Formula; Space group; System; Method; Remark; Result
LaYNb2O8; P2; under biaxial strain of -0.75% in the (100) plane; PET-OMat-S (machine-learned potential); -; "energy relative to the unstrained cell 1.104 meV/atom; mean in-plane stress, positive in tension -1.755 GPa"
NaH2As3O9; P-1; under biaxial strain of -1% in the (001) plane; DFT-PBEsol; -; "energy relative to the unstrained cell 0.963 meV/atom; mean in-plane stress, positive in tension -1.025 GPa"
Al2PAs; P-4m2; +5.4% shear, axes [100] and [001]; DFT (LDA); -; "energy relative to the unstrained cell 11.41 meV/atom; shear stress 3.205 GPa"
sphalerite (ZnS); -; under biaxial strain of +3% in the (001) plane; PET-OMat-S (machine-learned potential); -; "energy relative to the unstrained cell 9.698 meV/atom; mean in-plane stress, positive in tension 2.474 GPa"
PbSiC2; P3m1; under biaxial strain of -1% in the (0001) plane; DFT-PBE; -; "energy relative to the unstrained cell 3.101 meV/atom; mean in-plane stress, positive in tension -3.417 GPa"
CdHg2ZnTe4; Pmm2; +2.4% uniaxial strain along [001]; DFT-PBE; -; "energy relative to the unstrained cell 1.561 meV/atom; uniaxial stress, positive in tension 0.636 GPa"
ZrTi3Si4; P21/m; +1.5% uniaxial strain along [010]; PET-MAD-S 1.6 (machine-learned potential); -; "energy relative to the unstrained cell 2.151 meV/atom; uniaxial stress, positive in tension 2.830 GPa"
Tl3AsSe3; R3m; under biaxial strain of +2% in the (10-10) plane; DFT-r2SCAN; -; "energy relative to the unstrained cell 1.472 meV/atom; mean in-plane stress, positive in tension 0.377 GPa"
Mg2AuIn; Pmm2; under biaxial strain of +2% in the (010) plane; DFT-PBE; doubtful; energy relative to the unstrained cell 3.741 meV/atom
WMoSSe3; Cm; +1.8% shear, axes [010] and [100]; PBE+D3(BJ); -; "energy relative to the unstrained cell 0.508 meV/atom; shear stress 0.476 GPa"
Ni8CO; P4/mmm; +3% uniaxial strain parallel to [001]; PET-OMat-S (machine-learned potential); -; "energy relative to the unstrained cell 4.498 meV/atom; uniaxial stress, positive in tension 4.244 GPa"
Ag2Cu2Al; R3m; +3.6% axial strain along [0001] at fixed cross-section; BLYP; -; "energy relative to the unstrained cell 8.409 meV/atom; uniaxial stress, positive in tension 4.266 GPa"
In5GaP6; Pm; -4.5% uniaxial strain along [010]; DFT (LDA); -; "energy relative to the unstrained cell 15.75 meV/atom; uniaxial stress, positive in tension -4.720 GPa"
RuCo3Si4; R3; +1.8% shear, axes [1-100] and [0001]; MACE-MPA-0 (machine-learned potential); -; "energy relative to the unstrained cell 1.424 meV/atom; shear stress 2.226 GPa"
Cu12Sn3Sb; Pmm2; under biaxial strain of +1.5% in the (001) plane; DFT-r2SCAN; doubtful; energy relative to the unstrained cell 1.747 meV/atom
LiBS2; P3m1; +1% uniaxial strain parallel to [0001]; SevenNet-l3i5 (machine-learned potential); -; "energy relative to the unstrained cell 0.629 meV/atom; uniaxial stress, positive in tension 1.331 GPa"